{"compound": "otherwise clean GaP(001)-2×4, mixed-dimer model", "system": "reaction C2H5* + H* → C2H6(g) (recombinative desorption) at the two atoms of one dimer (Ga-C2H5 and P-H), in-plane supercell area of 2.36 nm²", "method": "RPBE//r²SCAN+rVV10", "remark": "not checked against measurements; the surface rearranged as it relaxed", "reaction energy to the separated products [eV]": -0.30, "ΔEr to the adsorbed state, before desorption [eV]": -0.18, "energy required to desorb the gaseous product [eV]": -0.11}
{"compound": "AlH2Cl* → AlH2* + Cl* on η2-CuAl(001) (Al/Cu-terminated, axis convention b < c < a)", "method": "rev-vdW-DF2", "remark": "this method puts whole depositions too far uphill", "energy of reaction with all species adsorbed separately [eV]": 0.02}
{"compound": "Mo(NH3)Br* → Mo(HBr)(NH2)* on the Mo/N-terminated β-Mo2N(001) surface", "method": "optB88-vdW//rev-vdW-DF2", "remark": "this method puts whole depositions too far uphill", "energy of reaction with all species adsorbed separately [eV]": 1.49}
{"compound": "reaction Si2H6* → 2 SiH3* on Ni/Si-terminated NiSi(111) precovered with 1.9 (EtCp) per nm²", "system": "in-plane cell area 1.54 nm²", "method": "RPBE//rev-vdW-DF2", "remark": "not checked against measurements", "energy of reaction with all species adsorbed separately [eV]": -1.38}
{"compound": "hydroxylated bixbyite In2O3(111), with 3.4 bridging OH per nm²", "system": "reaction O-H* + WF6 → O-WF5* + HF (first ligand exchange), 1.78 nm² cell", "method": "ωB97M-V//r²SCAN+rVV10", "remark": "not checked against measurements", "E(separated products, best site found) − E(separated reactants) [eV]": -1.56}
{"compound": "bare (10-10) surface of AlN", "system": "etch step *NH2 + *NH → *N + NH3(g) (NH3 forming from NH2 and a neighbouring NH; once the site has reacted with 3 HBr), simulation cell of 0.93 nm²", "method": "r²SCAN+rVV10", "remark": "not checked against measurements; the initial surface may have a lower form", "reaction energy to separated products [eV]": 4.42, "reaction energy with the products still on the surface, before desorption [eV]": 2.83}
{"compound": "surface step CH3OH* → CH3* + OH* on Mo (110) precovered by 1.7 C6H5C2H5 per nm²", "system": "1.75 nm² cell, PhEt: ethylbenzene", "method": "r²SCAN+rVV10//rev-vdW-DF2", "remark": "not checked against measurements; the search may have missed a lower arrangement of the layer", "energy of reaction with all species adsorbed separately [eV]": -2.16}
{"compound": "the reaction SiH3CH3* → SiH2CH3* + H* on Si-terminated NiSi2(111) precovered with 1.7 PF3 per nm²", "system": "1.15 nm² cell", "method": "optB88-vdW//rev-vdW-DF2", "remark": "not checked against measurements; an adsorbed state may be short-lived", "energy of reaction with all species adsorbed separately [eV]": -0.79}
{"compound": "*SiF3N(CH3)2 → *SiF2N(CH3)2 + *F on the Si/Ti-terminated Ti5Si3(0001) facet", "method": "rev-vdW-DF2", "remark": "not checked against measurements; the program warned about an electronic state", "energy of reaction with all species adsorbed separately [eV]": -1.46}
{"compound": "hydroxyl-terminated hexagonal La2O3(0001) with a surface OH density of 10.0 nm⁻²", "system": "reaction O-H* + ZrCl4 → O-ZrCl3* + HCl (first ligand exchange), A = 1.20 nm² per surface cell", "method": "HSE06-D3(BJ)//r²SCAN+rVV10", "remark": "not checked against measurements", "reaction energy from separated reactants to separated products [eV]": -2.89, "E(separated products, best site found) − E(separated reactants) [eV]": -3.08, "pre-desorption reaction energy, from separated reactants to adsorbed products [eV]": -3.60, "ΔE_des of the gaseous product [eV]": 0.71}
{"compound": "the reaction TaI2* → TaI* + I* on Al-terminated Al3Ta(110) precovered with 9.3 C per nm²", "system": "1.4 nm² cell", "method": "r²SCAN+rVV10//rev-vdW-DF2", "remark": "this method puts whole depositions too far uphill; the surface itself rearranges; the layer rearranges into a lower form than its reference; a pose with a barely broken bond is lower; an adsorbed state may be short-lived; the layer has a lower arrangement that the search missed; the search may have missed a lower arrangement of the layer; may include a further rebuilding of the surface", "energy of reaction with all species adsorbed separately [eV]": -0.47}
{"compound": "Nb2O5 glass", "system": "reaction Nb-O + H2 → Nb-H + H-O of one molecule with one Nb-O bond, search over bonds of this kind, lowest result", "method": "r²SCAN+rVV10", "remark": "this method missed its lab check on reaction energies; a learned potential made the glass; the search is unsure in glasses with a metal; reducing the cations instead may be far more favourable; the attacked bond doesn't fully break", "energy of reaction from the separated gas molecule and glass, negative when energetically favored [eV]": -0.36}
{"compound": "reaction Co(iPr-amd)* → Co(CH3CH(CH3)NC(CH2)NCH(CH3)CH3)* + H* on Co/Si-terminated CoSi2(110)", "system": "iPr-amd: N,N'-diisopropylacetamidinate", "method": "optB88-vdW//rev-vdW-DF2", "remark": "this method puts whole depositions too far uphill", "energy of reaction with all species adsorbed separately [eV]": 0.53}
{"compound": "SiBrCl* dissociation to SiCl* and Br* on Mo/Si-terminated t-MoSi2(110)", "method": "RPBE//rev-vdW-DF2", "remark": "not checked against measurements", "energy of reaction with all species adsorbed separately [eV]": -0.37}
{"compound": "surface reaction NH3* + I* → NH2* + HI* on the Al-terminated Ni2Al3(10-11) surface", "method": "optB88-vdW//rev-vdW-DF2", "remark": "not checked against measurements", "energy of reaction with all species adsorbed separately [eV]": 1.24}
{"compound": "RuCl(CO)2* dissociation into RuCl(CO)* and CO* on the Al/Ru-terminated RuAl(110) surface", "method": "rev-vdW-DF2", "remark": "this method puts whole depositions too far uphill", "energy of reaction with all species adsorbed separately [eV]": -0.11}
{"compound": "amorphous SiO2 containing one OH for every six silicon atoms (simulated as Si36O75H6)", "system": "reaction Si-OH + CH3OH → Si-OCH3 + H2O of one molecule with one Si-OH bond, single typical site, bond length 1.61 Å, target Si coordination: 4 O, leaving O coordination: 1 H and 1 Si, angle to the bond at O: 127°", "method": "rev-vdW-DF2 on r²SCAN+rVV10 geometries", "remark": "the same calculation in r2SCAN+rVV10 missed its lab check on reaction energies; the glass is a bond-switching model", "E(reacted glass) + E(gas-phase by-product) − E(pristine glass) − E(gas-phase reactant) [eV]": 0.20}
{"compound": "surface reaction Ti(CH3)Cl3* + H* → Ti(CH3)Cl2* + HCl* on the Al-terminated Al3Ti(110) surface", "method": "r²SCAN+rVV10//rev-vdW-DF2", "remark": "this method puts whole depositions too far uphill; may include the slab's own magnetism", "energy of reaction with all species adsorbed separately [eV]": 1.71}
{"compound": "Y2Si2O7 glass", "system": "reaction Si-O + HF → Si-F + H-O of one molecule with one Si-O bond, averaged over 2 representative bonds", "method": "r²SCAN on r²SCAN+rVV10 geometries", "remark": "the same calculation in r2SCAN+rVV10 missed its lab check on reaction energies; a learned potential made the glass; the search is unsure in glasses with a metal; many such bonds gave no path", "energy of reaction from the separated gas molecule and glass, negative when energetically favored [eV]": 0.53}
{"compound": "anatase TiO2(001) surface hydroxylated with 4.7 singly coordinated (terminal) OH per nm²", "system": "reaction O-H* + TiI4 → O-TiI3* + HI (first ligand exchange), A = 1.28 nm² per surface cell", "method": "r²SCAN+rVV10", "remark": "not checked against measurements", "reaction energy from separated reactants to separated products [eV]": -0.21, "E(separated products, best site found) − E(separated reactants) [eV]": -0.57, "pre-desorption reaction energy, from separated reactants to adsorbed products [eV]": -0.67, "ΔE_des of the gaseous product [eV]": 0.46}
{"compound": "adsorbate-free Co(0001)", "system": "reaction WF5* → WF4* + F* (further dissociation; following WF6 → WF5* + F*; the grafted W is bonded to five Co of the surface), A = 0.84 nm² per surface cell", "method": "r²SCAN+rVV10", "remark": "not checked against measurements", "ΔE_rxn [eV]": -0.28, "reaction energy into the product at the optimal site identified [eV]": -0.64}
{"compound": "GeSe glass", "system": "reaction Ge-Ge + HCl → Ge-Cl + H-Ge of one molecule with one Ge-Ge bond, at one representative 2.47 Å bond, attacked Ge coordinated to 2 Se and 2 Ge, leaving Ge coordinated to 2 Se and 2 Ge at 91°, 102° and 151° to that bond", "method": "r²SCAN on r²SCAN+rVV10 geometries", "remark": "the same calculation in r2SCAN+rVV10 missed its lab check on reaction energies; a learned potential made the glass", "energy of reaction from the separated gas molecule and glass, negative when energetically favored [eV]": 1.63}
{"compound": "cyclo[C(CH2O)CHCHCHCH]_ad + O_ad → cyclo[C(CHO)CHCHCHCH]_ad + OH_ad on the (111) surface of Pt", "method": "optB88-vdW//rev-vdW-DF2", "remark": "not checked against measurements", "energy of reaction with all species adsorbed separately [eV]": -0.42}
{"compound": "otherwise clean Ge(001)-(2×1) surface", "system": "reaction C3H7* → H* + C3H6(g) (β-hydride elimination; the group's β H atom goes to a surface Ge atom that is two bonds from its site) at the two atoms of one dimer (Ge-C3H7 and Ge-H), A = 2.56 nm² per surface cell", "method": "r²SCAN+rVV10", "remark": "not checked against measurements", "reaction energy to the separated products [eV]": 1.88, "reaction energy ΔE before by-product desorption, products adsorbed [eV]": 1.05, "ΔE_des of the gaseous product [eV]": 0.83}